Computed values

According to HSE06, Cs₄F₉NaO₃SnW (space group #6) has a calculated least direct gap of 5.59 eV and a calculated band gap with spin-orbit coupling of 5.58 eV.
At the r2SCAN+D4 level, AsO₆SbSi (space group #149) shows a calculated least direct gap of 2.78 eV.
According to HSE06, O₁₀Sn₄Ti (space group #2) has a calculated least direct gap of 3.78 eV, a calculated band gap with spin-orbit coupling of 3.79 eV, a density of 6.47 g/cm³ and an energy above competing phases of 25 meV/atom.
According to HSE06, Hg₂MgSSe₂ (space group #36) has a calculated least direct gap of 1.28 eV and a calculated band gap with spin-orbit coupling of 1.21 eV.
According to HSE06, N₄Sc₂Sr₃ (space group #52) has a calculated least direct gap of 2.79 eV and a calculated band gap with spin-orbit coupling of 2.72 eV.
According to HSE06, SnGeO4 (space group I41md) has a calculated least direct gap of 3.06 eV and a calculated band gap with spin-orbit coupling of 3.06 eV.
According to HSEsol, Cu2ZnSnTeSe3 (space group Cm) has a calculated least direct gap of 0.57 eV, a density of 5.88 g/cm³ and an energy above competing phases of 18 meV/atom.
According to HSE06, BaCa₂O₃ (space group #164) has a calculated least direct gap of 4.07 eV and a calculated band gap with spin-orbit coupling of 3.85 eV.
At the HSE06 level, HfLi₂N₂ (space group #164) shows a calculated least direct gap of 3.86 eV and a calculated band gap with spin-orbit coupling of 2.89 eV.
According to r2SCANh, La7Cu8RhO16 (space group P-1) has a calculated least direct gap of 2.88 eV, a density of 5.60 g/cm³ and an energy above competing phases of 50 meV/atom.
According to r2SCAN+rVV10, CsAgZrTe2S (space group Cmcm) has a calculated least direct gap of 0.34 eV.
According to HSE06, BiKOTe (space group #129) has a calculated least direct gap of 1.12 eV, a calculated band gap with spin-orbit coupling of 0.54 eV, a density of 6.48 g/cm³ and an energy above competing phases of 202 meV/atom.
At the HSE06 level, MoO₆Sr₃ (space group #14) shows a calculated least direct gap of 3.90 eV.
At the HSE06 level, Ca₃O₄Zn (space group #186) shows a calculated least direct gap of 3.47 eV.
According to HSE06, MgMnO₃ ilmenite has a calculated least direct gap of 4.31 eV, a density of 4.41 g/cm³ and an energy above competing phases of 3 meV/atom.
According to HSE06, Ba₃Se₂SrTe₂ (space group #6) has a calculated least direct gap of 2.39 eV and a calculated band gap with spin-orbit coupling of 2.13 eV.
At the HSE06 level, AlHf₃Ni₄Sn₃Ta (space group #111) shows a calculated least direct gap of 0.64 eV and a calculated band gap with spin-orbit coupling of 0.59 eV.
According to HSE06, Ga₂MgN₄Si (space group #121) has a calculated least direct gap of 4.37 eV and a calculated band gap with spin-orbit coupling of 4.19 eV.
At the HSE06 level, LiVO₃·H₂O (space group #11) shows a calculated least direct gap of 4.37 eV.
At the r2SCAN+U level, Mg3MnO4 (space group Cmmm) shows a calculated least direct gap of 3.06 eV.
According to HSE06, Ba₅O₁₃Sn₄ (space group #123) has a calculated least direct gap of 2.85 eV and a calculated band gap with spin-orbit coupling of 2.65 eV.
At the HSE06 level, As₂OsSe (space group #1) shows a calculated least direct gap of 0.75 eV and a calculated band gap with spin-orbit coupling of 0.76 eV.
According to HSE06, K₃Mo₄O₁₂ (space group #148) has a calculated least direct gap of 2.95 eV, a density of 3.18 g/cm³ and an energy above competing phases of -4 meV/atom.
According to HSE06, MgO₂₄P₆Ti₄ (space group #148) has a calculated least direct gap of 4.40 eV, a density of 2.99 g/cm³ and an energy above competing phases of -4 meV/atom.